{"formula": "Cu2Ga2Se3Te", "sg": "#5", "xc": "DFT-r2SCAN", "theoretical band gap [eV]": 0.6}
{"formula": "BaScCuTe3", "sg": "#11", "xc": "DFT-HSE06", "theoretical band gap [eV]": 0.9}